First-principles data

compound	space group	theory	remark	enthalpy of mixing ΔH_mix from the P-43m end members LiAg3TiSe4 and LiAg3TiS4 [meV per atom]
rhombohedral LiAg3TiSe3S	R3m	DFT-PBEsol	doubtful: the cell and its end members may not have kept one structure	-1.113